DFT results

PdInBi in #216
functional: DFT-r2SCAN
states at the Fermi level per eV per atom of its element (Pd 4d): 0.21
states at the Fermi level per eV per atom of its element (In 5s): 0.15
states at the Fermi level per eV per atom of its element (In 5p): 0.23
states at the Fermi level per eV per atom of its element (Bi 6s): 0.043
states at the Fermi level per eV per atom of its element (Bi 6p): 0.39

ThPa2O6 in #164
functional: DFT-r2SCAN
states at the Fermi level per eV per atom of its element (Th 6d): 0.030
states at the Fermi level per eV per atom of its element (Th 5f): 0.037
states at the Fermi level per eV per atom of its element (Pa 6d): 0.030
states at the Fermi level per eV per atom of its element (Pa 5f): 1.08
states at the Fermi level per eV per atom of its element (O 2p): 0.012

V4CrAl in #12
functional: DFT-r2SCAN
states at the Fermi level per eV per atom of its element (V 3d): 0.74
states at the Fermi level per eV per atom of its element (Cr 3d): 0.73
states at the Fermi level per eV per atom of its element (Al 3p): 0.19

Sc3MoAl8 in #160
functional: DFT-r2SCAN
states at the Fermi level per eV per atom of its element (Sc 3d): 0.76
states at the Fermi level per eV per atom of its element (Mo 4d): 1.26
states at the Fermi level per eV per atom of its element (Al 3p): 0.13

Ba6IrIn2 in #14
functional: DFT-r2SCAN
states at the Fermi level per eV per atom of its element (Ba 5d): 0.28
states at the Fermi level per eV per atom of its element (Ir 5d): 0.064
states at the Fermi level per eV per atom of its element (In 5s): 0.013
states at the Fermi level per eV per atom of its element (In 5p): 0.69

TiV4Mo in F-43m
functional: DFT-r2SCAN
states at the Fermi level per eV per atom of its element (Ti 3d): 1.93
states at the Fermi level per eV per atom of its element (V 3d): 1.55
states at the Fermi level per eV per atom of its element (Mo 4d): 1.07

CaAu7In2Si2 in C2/m
functional: DFT-r2SCAN
states at the Fermi level per eV per atom of its element (Ca 3d): 0.38
states at the Fermi level per eV per atom of its element (Au 5d): 0.073
states at the Fermi level per eV per atom of its element (In 5s): 0.12
states at the Fermi level per eV per atom of its element (In 5p): 0.56
states at the Fermi level per eV per atom of its element (Si 3p): 0.24

La2IrCu3Ga4 in #115
functional: DFT-r2SCAN
states at the Fermi level per eV per atom of its element (La 5d): 0.89
states at the Fermi level per eV per atom of its element (La 4f): 0.079
states at the Fermi level per eV per atom of its element (Ir 5d): 0.66
states at the Fermi level per eV per atom of its element (Cu 3d): 0.14
states at the Fermi level per eV per atom of its element (Ga 4s): 0.040
states at the Fermi level per eV per atom of its element (Ga 4p): 0.51

La5PtIn2 in #55
functional: DFT-r2SCAN
states at the Fermi level per eV per atom of its element (La 5d): 1.06
states at the Fermi level per eV per atom of its element (La 4f): 0.11
states at the Fermi level per eV per atom of its element (Pt 5d): 0.15
states at the Fermi level per eV per atom of its element (In 5s): 0.025
states at the Fermi level per eV per atom of its element (In 5p): 0.75

SrY2In3 in #123
functional: DFT-r2SCAN
states at the Fermi level per eV per atom of its element (Sr 4d): 0.51
states at the Fermi level per eV per atom of its element (Y 4d): 0.87
states at the Fermi level per eV per atom of its element (In 5s): 0.060
states at the Fermi level per eV per atom of its element (In 5p): 0.33

CaYPd4Ge2 in #187
functional: DFT-r2SCAN
states at the Fermi level per eV per atom of its element (Ca 3d): 0.27
states at the Fermi level per eV per atom of its element (Y 4d): 0.54
states at the Fermi level per eV per atom of its element (Pd 4d): 0.23
states at the Fermi level per eV per atom of its element (Ge 4s): 0.034
states at the Fermi level per eV per atom of its element (Ge 4p): 0.71

Li3Pu3TaS8 in R-3m
functional: DFT-r2SCAN
states at the Fermi level per eV per atom of its element (Pu 6d): 0.21
states at the Fermi level per eV per atom of its element (Pu 5f): 1.54
states at the Fermi level per eV per atom of its element (Ta 5d): 1.16
states at the Fermi level per eV per atom of its element (S 3p): 0.058

Mg3RuRh2Sn3 in #189
functional: DFT-r2SCAN
states at the Fermi level per eV per atom of its element (Ru 4d): 0.66
states at the Fermi level per eV per atom of its element (Rh 4d): 0.43
states at the Fermi level per eV per atom of its element (Sn 5s): 0.054
states at the Fermi level per eV per atom of its element (Sn 5p): 0.39

Ti4Mn3Ga in #123
functional: DFT-r2SCAN
states at the Fermi level per eV per atom of its element (Ti 3d): 0.47
states at the Fermi level per eV per atom of its element (Mn 3d): 0.48
states at the Fermi level per eV per atom of its element (Ga 4s): 0.006
states at the Fermi level per eV per atom of its element (Ga 4p): 0.15

Ca2MnIr4Si3 in P-4m2
functional: DFT-r2SCAN
states at the Fermi level per eV per atom of its element (Ca 3d): 0.22
states at the Fermi level per eV per atom of its element (Mn 3d): 0.26
states at the Fermi level per eV per atom of its element (Ir 5d): 0.26
states at the Fermi level per eV per atom of its element (Si 3p): 0.25

Y2Cu4GaGe3 in #115
functional: DFT-r2SCAN
states at the Fermi level per eV per atom of its element (Y 4d): 0.49
states at the Fermi level per eV per atom of its element (Cu 3d): 0.12
states at the Fermi level per eV per atom of its element (Ga 4s): 0.072
states at the Fermi level per eV per atom of its element (Ga 4p): 0.26
states at the Fermi level per eV per atom of its element (Ge 4s): 0.033
states at the Fermi level per eV per atom of its element (Ge 4p): 0.33